Calculated properties

InGaZnO4 in a low-density amorphous state at 5.53 g/cm³, O atom (bonded to 2 In and 2 Zn; 2.70 Å from the defect) at an O vacancy (charge +2; the missing O was bonded to 2 Ga and 3 Zn; nearest metals Zn at 2.1 Å, Ga at 2.2 Å, Zn at 2.4 Å, Zn at 2.4 Å and Ga at 2.8 Å) by r2SCAN (remark: such values missed their lab check; a learned potential made the glass; includes a lasting rearrangement of the glass) => ¹⁷O quadrupolar coupling constant C_Q 4.29 MHz, quadrupolar asymmetry 0.10